DFT results

Compound & Space group & Case & Functional & Remark & Result \\
\hline
the fourth transition state in the aqueous cleavage of the Si-N bond of Si(NH2)2F-NHSiH3 (a cluster model of silicon nitride) by HF & - & 6 further explicit waters, etchant at 1 mol/L, associative path; at this point: 2 H transfers & ωB97M-V/SMD//B3LYP-D4 & - & Wiberg bond index of the Si–N bond to the leaving group 0.67; intrinsic atomic orbital partial charge on the central silicon atom 1.84 e; IAO partial charge of the leaving nitrogen atom -1.20 e \\
clean (100)-oriented tungsten surface & - & one impact of a neutral 8 eV He atom, incident along the normal, on a line that passes 1.86 Å from W at the top and 1.91 Å from W at the top, slab at 0 K, at the moment of the greatest force on the projectile & RPBE on r²SCAN geometries & not checked against measurements; one trajectory, not a mean & E$_{pot}$ relative to the resting slab plus the isolated projectile 7.03 eV \\
beta-silicon nitride & - & Pb$_{\mathrm{Si}}$ & r²SCAN with HSE06 band edges & spin-orbit coupling matters here, and is left out; the host's gap may be too narrow & transition level ε(0/2−) measured from the VBM 3.16 eV; transition level ε(0/2−) measured down from the CBM 2.61 eV \\
conversion of adsorbed CCH$_{2}$CH$_{2}$CH(O)CHC and adsorbed oxygen into adsorbed CCH$_{2}$CHCH(O)CHC and adsorbed OH on Ru(0001) & - & - & harmonic transition-state theory on r²SCAN+rVV10//rev-vdW-DF2 & the same calculation in rev-vdW-DF2 missed its lab check on barriers & log10 k$_{fwd}$ (s⁻¹ per site, unit coverages) at 200 °C -10.8; log10 k$_{fwd}$ (s⁻¹ per site, unit coverages) at 300 °C -6.5; log10 k$_{fwd}$ (s⁻¹ per site, unit coverages) at 400 °C -3.5; log10 of the backward rate constant in site⁻¹ s⁻¹ at 300 °C and unit coverages 3.1 \\
addition MoOCl$_{4}$(g) + HI(g) → Mo(OH)Cl$_{4}$I(g) & - & - & ωB97M-V//ωB97X-D3(BJ) & not checked against measurements & Δ$_{r}$H(298 K) 91.7 kJ mol⁻¹; reaction free energy ΔG at 100 °C and 1 bar 142.7 kJ mol⁻¹; reaction free energy ΔG at 200 °C and 1 bar 156.8 kJ mol⁻¹; reaction free energy ΔG at 300 °C and 1 bar 170.9 kJ mol⁻¹; reaction free energy ΔG at 400 °C and 1 bar 184.9 kJ mol⁻¹ \\
surface reaction SiCl$_{3}$N(C(CH$_{3}$)(NCH$_{3}$))(CH$_{3}$)(ads) → Me-amd(ads) + SiCl$_{3}$(ads) on CoSi$_{2}$(111) (Si termination) & - & Me-amd: N,N'-dimethylacetamidinate & harmonic transition-state theory on rev-vdW-DF2 & this method missed its lab check on barriers; a lower, chelated state may have been missed; only an estimate, as no saddle converged & log10(k$_{f}$/s⁻¹) at 200 °C 6.2; log10(k$_{f}$/s⁻¹) at 300 °C 7.8; log10(k$_{f}$/s⁻¹) at 400 °C 8.9 \\
non-crystalline HfAl$_{2}$O$_{5}$ & - & one He atom, at one cell's lowest site, centred 2.28 Å from the nearest atom of the undisturbed glass, closest contact He to O 2.36 Å, at rest & r²SCAN+rVV10 & a learned potential made the glass & He Bader charge -0.03 e; maximum atomic displacement of the glass 0.08 Å; strain energy stored in the glass 0.02 eV \\
IGZO (InGaZnO$_{4}$) & P2/m & F$_{\mathrm{i}}$-F$_{\mathrm{i}}$ pair, Ga and Zn ordered in rows, charge -1, spin 1/2, about Cs symmetry, nucleus: In with 6 O at 2.15 to 2.24 Å, 4.58 Å from the atom with the most spin, mean of 2 alike & r²SCAN on HSE06 geometries & this charge is never the stable one & ¹¹⁵In nuclear quadrupole coupling constant 159 MHz; spin-up minus spin-down electron count in the atom's Voronoi cell 0.001 electrons \\
zinc-blende SiGe & F-43m & vacancy of Si next to interstitial H, an ordered alloy, charge -2, spin 1/2, about Cs symmetry, nucleus: Si with 4 Ge at 2.40 to 2.43 Å, 4.47 Å from the atom with the most spin, mean of 2 alike & r²SCAN on HSE06 geometries & - & spin-up minus spin-down electron count in the atom's Voronoi cell 0.012 electrons \\
substitutional nitrogen impurity (N_O) in an amorphous oxide of In and Zn in the atomic ratio 2:1 & - & at an O site originally bonded to In at 2.11 Å, In at 2.14 Å, In at 2.16 Å, Zn at 2.39 Å & HISS & a learned potential made the glass; not checked against measurements, and a related check on crystals missed; one site in one model & energy change on filling the oxygen vacancy from ½N$_{2}$ (charge 0 before and -1 after, Fermi level at the conduction band edge, negative if favourable) 0.83 eV; energy change on filling the oxygen vacancy from ½N$_{2}$ (charge +2 before and -1 after, Fermi level at the conduction band edge, negative if favourable) 2.41 eV \\
gas-phase dissociative ionization e⁻ + Zr(NMe2) → Zr + NMe2⁺ + 2 e⁻ & - & - & r²SCAN-D4//ωB97X-D3(BJ) & not checked against measurements; a ground state's spin is unsure; an atom's spin-orbit lowering may be too small; the ion is taken intact, though it has a lower isomer & thermochemical threshold at 0 K 12.02 eV \\
Cd$_{2}$PtBa & Cmcm & r2SCAN structure, axes a < c < b & HSE06 + Boltzmann transport with a constant mean free path & the same calculation in r2SCAN missed its lab check; a component's sign depends on the scattering that is assumed; so anisotropic that a polycrystal's value can lie far from the mean & initial slope dρ_H/dB of the ordinary Hall resistivity for B ∥ a at 295 K (negative if electron-like) 6.21 ×10⁻¹⁰ m³/C; low-field Hall coefficient R$_{0}$ for H ∥ b at T = 295 K 0.489 ×10⁻¹⁰ m³/C; low-field ordinary Hall coefficient R$_{H}$ at 295 K for B ∥ c -2.02 ×10⁻¹⁰ m³/C; direction-averaged ordinary low-field Hall coefficient R$_{H}$ at 295 K (negative for electrons) 1.56 ×10⁻¹⁰ m³/C \\
the gas-phase reaction BH2(NHtBu) → BH + tBuNH2 & - & - & ωB97M-V//PBE0-D3(BJ) & not checked against measurements & ΔH$_{rxn}$ at 298 K 499.3 kJ mol⁻¹; Gibbs free energy of reaction at 298 K and 1 bar 455 kJ mol⁻¹; Gibbs free energy of reaction at 500 K and 1 bar 424 kJ mol⁻¹; Gibbs free energy of reaction at 700 K and 1 bar 392 kJ mol⁻¹ \\
a-In–Ga–Zn–O with cation ratio In:Ga:Zn = 3:1:1 & - & H atom (of a hydroxyl; nearest O at 0.972 and 2.22 Å; its O has In at 2.24 Å (which has 5 O), In at 2.33 Å (6 O), In at 2.37 Å (6 O), Zn at 2.49 Å (5 O)) at interstitial H (charge +1; as a hydroxyl; nearest metals Zn at 2.5 Å, In at 2.7 Å, Zn at 2.7 Å, In at 2.8 Å and Zn at 2.8 Å) & LAK on r²SCAN geometries & such values missed their lab check, which had only other elements; a learned potential made the glass & quadrupolar coupling C_Q(²H) 0.277 MHz; electric field gradient asymmetry parameter 0.03 \\
Mo(CO)⁻ formation through loss of neutral NH$_{3}$ in DEA to gaseous Mo(CO)(NH$_{3}$) & - & - & ωB97M-V//ωB97X-D3(BJ) & not checked against measurements; a ground state's spin is unsure; spin-contaminated & thermochemical threshold at 0 K 0.24 eV \\
wurtzite GaN with 16.7% B on the cation sublattice & - & stress-free, one quasi-random Ga40B8N48 cell, single domain & r²SCAN+rVV10 & this method missed its lab check & d$_{31}$ -0.8 pm/V; d$_{15}$ -2.0 pm/V \\
wurtzite GaN with Mg on 2.08% of the cation sites and O on 2.08% of the anion sites & - & stress-free, one quasi-random Ga47MgN47O cell, uniform polarization reversal through the layered hexagonal structure & HSE06 on r²SCAN+rVV10 geometries & not checked against measurements & switching barrier E$_{b}$ 468.5 meV per formula unit \\
the gas-phase dissociative electron attachment e⁻ + Ga(OEt) → Ga + OEt⁻ & - & - & B2GP-PLYP-D3(BJ)//ωB97X-D3(BJ) & not checked against measurements & thermochemical threshold at 0 K 2.54 eV \\
a-In–Ga–Zn–O with cation ratio In:Ga:Zn = 1:1:4 & - & O atom (bonded to 1 In and 3 Zn; 3.02 Å from the defect) at interstitial H (charge -1; as H on metal; nearest metals Zn at 1.6 Å, Zn at 1.9 Å, Zn at 2.6 Å, Zn at 2.8 Å and Zn at 2.9 Å) & DFT (r2SCAN) & such values missed their lab check; a learned potential made the glass; usually not the lowest form at this charge; includes a lasting rearrangement of the glass & C_Q(¹⁷O) 2.25 MHz; electric field gradient asymmetry parameter 0.16 \\
electron-induced heterolytic cleavage GaCl(PH$_{3}$) → Ga(PH$_{3}$)⁺ + Cl⁻ in the gas phase & - & - & B2GP-PLYP-D3(BJ)//ωB97X-D3(BJ) & not checked against measurements & thermochemical threshold at 0 K 6.45 eV \\
a-In–Ga–Zn–O with cation ratio In:Ga:Zn = 4:1:1 & - & O atom (bonded to 2 In and 1 Ga; 2.63 Å from the defect) at interstitial H (charge -1; as H on metal; nearest metals Zn at 1.7 Å, In at 2.1 Å, Ga at 2.2 Å, In at 3.2 Å and In at 3.7 Å) & DFT (r2SCAN) & such values missed their lab check; a learned potential made the glass; usually not the lowest form at this charge; includes a lasting rearrangement of the glass & C_Q(¹⁷O) 4.35 MHz; electric field gradient asymmetry parameter 0.78 \\
gaseous GaMe2Et⁺ & - & doublet, cation of: ethyldimethylgallium & ωB97X-D3(BJ) & - & min. Ga-C distance (centre to ligand) 1.924 Å; center-to-ligand d$_{max}$(Ga–C) 2.321 Å; C-Ga-C bond angle (min.) 102 degrees; largest C–Ga–C bond angle 156 degrees \\
amorphous In-Zn-O with In:Zn = 1:3 & - & O atom (bonded to 2 In and 2 Zn at 2.00 to 2.29 Å), defect-free, quenched sample 3 & r²SCAN with semicore states & such values missed their lab check; a learned potential made the glass & C_Q(¹⁷O) 1.76 MHz \\
SiO$_{2}$ on (001)-oriented Si & - & Si dangling bond (backed by three Si, a model of the Pb1 centre) with added NH2 (charge 0; 0.6 Å into the amorphous SiO2 from the interface; nearest its centre are N at 0.3 Å, H at 1.1 Å and H at 1.1 Å) in a stack & PBEsol on HSE06 geometries & atoms' shifts narrowly missed their lab check; one small model of the interface & initial-state Si 2p binding energy shift due to the defect, for a single atom 1.5 Å from the defect centre 0.16 eV; initial-state O 1s binding energy shift due to the defect, for a single atom 2.9 Å from the defect centre 0.06 eV; initial-state O 1s binding energy shift due to the defect, for a single atom 3.1 Å from the defect centre 0.17 eV; initial-state Si 2p binding energy shift due to the defect, for a single atom 3.2 Å from the defect centre -0.14 eV; initial-state O 1s core-electron binding energy shift (ΔCEBE) induced by the defect on one atom lying 3.3 Å from its centre, the lower in value of 2 classes at that radius -0.06 eV; defect-induced O 1s core-level binding energy shift (initial-state approximation, mean of 2 atoms at 3.3 Å from the defect centre, higher-valued of 2 groups there) 0.09 eV \\